[r2SCAN] RhSi2O(PO4)3 (P321, No. 150): rms atomic displacement of rhodium per Cartesian direction at 298 K = 0.072 angstrom, rms atomic displacement of silicon per Cartesian direction at 298 K = 0.075 angstrom, rms atomic displacement of phosphorus per Cartesian direction at 298 K = 0.076 angstrom, rms atomic displacement of oxygen per Cartesian direction at 298 K = 0.108 angstrom
[r2SCAN+U] AlVO3 (P-1, No. 2): rms atomic displacement of aluminum per Cartesian direction at 298 K = 0.058 angstrom, rms atomic displacement of vanadium per Cartesian direction at 298 K = 0.056 angstrom, rms atomic displacement of oxygen per Cartesian direction at 298 K = 0.064 angstrom
[r2SCAN] CuCo4GaSe8 (F-43m): rms atomic displacement of copper per Cartesian direction at 298 K = 0.097 angstrom, rms atomic displacement of cobalt per Cartesian direction at 298 K = 0.068 angstrom, rms atomic displacement of gallium per Cartesian direction at 298 K = 0.080 angstrom, rms atomic displacement of selenium per Cartesian direction at 298 K = 0.072 angstrom
[r2SCAN] Tm3PbC (Pm-3m, No. 221): rms atomic displacement of thulium per Cartesian direction at 298 K = 0.079 angstrom, rms atomic displacement of lead per Cartesian direction at 298 K = 0.083 angstrom, rms atomic displacement of carbon per Cartesian direction at 298 K = 0.071 angstrom
[r2SCAN] SrGa2P2 (P6_3/mmc, No. 194): rms atomic displacement of strontium per Cartesian direction at 298 K = 0.089 angstrom, rms atomic displacement of gallium per Cartesian direction at 298 K = 0.088 angstrom, rms atomic displacement of phosphorus per Cartesian direction at 298 K = 0.082 angstrom
[r2SCAN] Nd3CuGeS7 (P6_3, No. 173): rms atomic displacement of neodymium per Cartesian direction at 298 K = 0.085 angstrom, rms atomic displacement of copper per Cartesian direction at 298 K = 0.108 angstrom, rms atomic displacement of germanium per Cartesian direction at 298 K = 0.083 angstrom, rms atomic displacement of sulfur per Cartesian direction at 298 K = 0.089 angstrom
[r2SCAN+rVV10] Bi6MnSe10 (R-3m): rms atomic displacement of bismuth per Cartesian direction at 298 K = 0.114 angstrom, rms atomic displacement of manganese per Cartesian direction at 298 K = 0.118 angstrom, rms atomic displacement of selenium per Cartesian direction at 298 K = 0.107 angstrom
[r2SCAN] Heusler Co2MnSb (Fm-3m, No. 225): rms atomic displacement of cobalt per Cartesian direction at 298 K = 0.066 angstrom, rms atomic displacement of manganese per Cartesian direction at 298 K = 0.067 angstrom, rms atomic displacement of antimony per Cartesian direction at 298 K = 0.060 angstrom
[r2SCAN] NbS (P-6m2): rms atomic displacement of niobium per Cartesian direction at 298 K = 0.059 angstrom, rms atomic displacement of sulfur per Cartesian direction at 298 K = 0.062 angstrom
[r2SCAN] IrN2 (P21/c): rms atomic displacement of iridium per Cartesian direction at 298 K = 0.036 angstrom, rms atomic displacement of nitrogen per Cartesian direction at 298 K = 0.051 angstrom
[r2SCAN] lithium strontium aluminum fluoride (P-31c, No. 163): rms atomic displacement of lithium per Cartesian direction at 298 K = 0.124 angstrom, rms atomic displacement of strontium per Cartesian direction at 298 K = 0.099 angstrom, rms atomic displacement of aluminum per Cartesian direction at 298 K = 0.091 angstrom, rms atomic displacement of fluorine per Cartesian direction at 298 K = 0.128 angstrom
[r2SCAN+U] PbFe2(AsO4)2(OH)2 (C2/m, No. 12): rms atomic displacement of lead per Cartesian direction at 298 K = 0.112 angstrom, rms atomic displacement of iron per Cartesian direction at 298 K = 0.082 angstrom, rms atomic displacement of hydrogen per Cartesian direction at 298 K = 0.156 angstrom, rms atomic displacement of arsenic per Cartesian direction at 298 K = 0.072 angstrom, rms atomic displacement of oxygen per Cartesian direction at 298 K = 0.099 angstrom
[r2SCAN+rVV10] La3Au3Sb4 (I-43d, No. 220): rms atomic displacement of lanthanum per Cartesian direction at 298 K = 0.087 angstrom, rms atomic displacement of gold per Cartesian direction at 298 K = 0.099 angstrom, rms atomic displacement of antimony per Cartesian direction at 298 K = 0.084 angstrom
[r2SCAN] Sr3MgPtO6 (R-3c, No. 167): rms atomic displacement of strontium per Cartesian direction at 298 K = 0.074 angstrom, rms atomic displacement of magnesium per Cartesian direction at 298 K = 0.076 angstrom, rms atomic displacement of platinum per Cartesian direction at 298 K = 0.053 angstrom, rms atomic displacement of oxygen per Cartesian direction at 298 K = 0.082 angstrom
[r2SCAN] NaLa(CO3)2 (Pmc2_1, No. 26): rms atomic displacement of sodium per Cartesian direction at 298 K = 0.123 angstrom, rms atomic displacement of lanthanum per Cartesian direction at 298 K = 0.076 angstrom, rms atomic displacement of carbon per Cartesian direction at 298 K = 0.086 angstrom, rms atomic displacement of oxygen per Cartesian direction at 298 K = 0.109 angstrom
[r2SCAN] Cr3IrN (Pm-3m, No. 221): rms atomic displacement of chromium per Cartesian direction at 298 K = 0.070 angstrom, rms atomic displacement of iridium per Cartesian direction at 298 K = 0.062 angstrom, rms atomic displacement of nitrogen per Cartesian direction at 298 K = 0.060 angstrom
[r2SCAN] AgAlGe2O6 (C2/c): rms atomic displacement of silver per Cartesian direction at 298 K = 0.154 angstrom, rms atomic displacement of aluminum per Cartesian direction at 298 K = 0.091 angstrom, rms atomic displacement of germanium per Cartesian direction at 298 K = 0.086 angstrom, rms atomic displacement of oxygen per Cartesian direction at 298 K = 0.116 angstrom
[r2SCAN+rVV10] Cs4TeSe (P4/mmm, No. 123): rms atomic displacement of cesium per Cartesian direction at 298 K = 0.192 angstrom, rms atomic displacement of tellurium per Cartesian direction at 298 K = 0.182 angstrom, rms atomic displacement of selenium per Cartesian direction at 298 K = 0.179 angstrom
[r2SCAN] Sr2Al2GeO7 (P21): rms atomic displacement of strontium per Cartesian direction at 298 K = 0.086 angstrom, rms atomic displacement of aluminum per Cartesian direction at 298 K = 0.070 angstrom, rms atomic displacement of germanium per Cartesian direction at 298 K = 0.068 angstrom, rms atomic displacement of oxygen per Cartesian direction at 298 K = 0.090 angstrom
[r2SCAN] AgBiF4 (P4/mmm, No. 123): rms atomic displacement of silver per Cartesian direction at 298 K = 0.119 angstrom, rms atomic displacement of bismuth per Cartesian direction at 298 K = 0.096 angstrom, rms atomic displacement of fluorine per Cartesian direction at 298 K = 0.128 angstrom
[r2SCAN] Ca2VO4Cl (Pbcm, No. 57): rms atomic displacement of calcium per Cartesian direction at 298 K = 0.094 angstrom, rms atomic displacement of vanadium per Cartesian direction at 298 K = 0.072 angstrom, rms atomic displacement of oxygen per Cartesian direction at 298 K = 0.100 angstrom, rms atomic displacement of chlorine per Cartesian direction at 298 K = 0.125 angstrom
[r2SCAN+rVV10] Mg3Si2O5(OH)4 (P31m): rms atomic displacement of magnesium per Cartesian direction at 298 K = 0.081 angstrom, rms atomic displacement of hydrogen per Cartesian direction at 298 K = 0.165 angstrom, rms atomic displacement of silicon per Cartesian direction at 298 K = 0.068 angstrom, rms atomic displacement of oxygen per Cartesian direction at 298 K = 0.085 angstrom
[r2SCAN+U] vanadium dioxide (C2/m, No. 12): rms atomic displacement of vanadium per Cartesian direction at 298 K = 0.060 angstrom, rms atomic displacement of oxygen per Cartesian direction at 298 K = 0.078 angstrom
[r2SCAN] Cu2MnCr3Se8 (R-3m, No. 166): rms atomic displacement of copper per Cartesian direction at 298 K = 0.100 angstrom, rms atomic displacement of manganese per Cartesian direction at 298 K = 0.086 angstrom, rms atomic displacement of chromium per Cartesian direction at 298 K = 0.085 angstrom, rms atomic displacement of selenium per Cartesian direction at 298 K = 0.086 angstrom
[r2SCAN] Hf2ZrN2 (R-3m, No. 166): rms atomic displacement of hafnium per Cartesian direction at 298 K = 0.053 angstrom, rms atomic displacement of zirconium per Cartesian direction at 298 K = 0.052 angstrom, rms atomic displacement of nitrogen per Cartesian direction at 298 K = 0.062 angstrom
[r2SCAN+rVV10] disilicon tritelluride (P-31m, No. 162): rms atomic displacement of silicon per Cartesian direction at 298 K = 0.122 angstrom, rms atomic displacement of tellurium per Cartesian direction at 298 K = 0.118 angstrom
[r2SCAN+rVV10] MgIn2S4 (I-42m): rms atomic displacement of magnesium per Cartesian direction at 298 K = 0.123 angstrom, rms atomic displacement of indium per Cartesian direction at 298 K = 0.113 angstrom, rms atomic displacement of sulfur per Cartesian direction at 298 K = 0.116 angstrom
[r2SCAN+U] Ba2TaVO6 (I4/mmm, No. 139): rms atomic displacement of barium per Cartesian direction at 298 K = 0.071 angstrom, rms atomic displacement of tantalum per Cartesian direction at 298 K = 0.051 angstrom, rms atomic displacement of vanadium per Cartesian direction at 298 K = 0.056 angstrom, rms atomic displacement of oxygen per Cartesian direction at 298 K = 0.076 angstrom
[r2SCAN] ErCuS2 (Pnma, No. 62): rms atomic displacement of erbium per Cartesian direction at 298 K = 0.088 angstrom, rms atomic displacement of copper per Cartesian direction at 298 K = 0.129 angstrom, rms atomic displacement of sulfur per Cartesian direction at 298 K = 0.091 angstrom
[r2SCAN+rVV10] barium hexathiohypodiphosphate (P2_1/c, No. 14): rms atomic displacement of barium per Cartesian direction at 298 K = 0.121 angstrom, rms atomic displacement of phosphorus per Cartesian direction at 298 K = 0.104 angstrom, rms atomic displacement of sulfur per Cartesian direction at 298 K = 0.123 angstrom
[r2SCAN] AuVS2 (P6_3/mmc, No. 194): rms atomic displacement of gold per Cartesian direction at 298 K = 0.105 angstrom, rms atomic displacement of vanadium per Cartesian direction at 298 K = 0.066 angstrom, rms atomic displacement of sulfur per Cartesian direction at 298 K = 0.071 angstrom
[r2SCAN+rVV10] calcioaravaipaite (Ca2PbAlF9): rms atomic displacement of calcium per Cartesian direction at 298 K = 0.082 angstrom, rms atomic displacement of lead per Cartesian direction at 298 K = 0.106 angstrom, rms atomic displacement of aluminum per Cartesian direction at 298 K = 0.081 angstrom, rms atomic displacement of fluorine per Cartesian direction at 298 K = 0.111 angstrom